Computed values

1. ZnSe$_2$ (P$\bar{4}$2$_1$m), temperature: 300: r²SCAN+rVV10 lattice thermal conductivity along the c axis at 300 K (BTE, r2SCAN) 1.53 W/(m K)